Simulation summary

formula	symmetry	system	method	theoretical energy band gap [eV]	observed
tetragonal PbTiO$_{3}$	-	+2% [100] uniaxial strain, lateral dimensions fixed	mBEEF	2.44	-
sodium oxide (NaO$_{3}$)	P2$_{1}$	pressurized to 10 GPa	optB88-vdW	0.00	-
magnesium cadmium oxide (Mg$_{2}$CdO$_{3}$)	P$\bar{3}$m1	(10$\bar{1}$0)-plane biaxial strain: -1.6%	HSE	3.57	-
In$_{5}$Ga$_{2}$P$_{5}$As$_{2}$	R3m	(0001)-plane biaxial strain: -1.5%	RS-DDH	0.76	-
Cu$_{3}$Cd intermetallic	Pm$\bar{3}$m	-	MS-B86bl	0.00	-
anatase TiO2	I41/amd	+1.5% uniaxial strain along [110], other dimensions held	rev-vdW-DF2	2.01	unstrained TiO2 (anatase, I41/amd): band gap = 3.2 eV
Sr7CaAs4	R3m	on the lattice of Sr7CaP4	HISS	0.00	-
TiPt2S3Se3	Cm	-2.25% biaxial strain in the (001) plane	HSE06+D3(BJ)	1.03	-